Task: estimate the GGA-PBEsol result for the (010) surface of BaIn [Cmcm] (12.4 Å film).
Answer: calculated bandgap 0.00 eV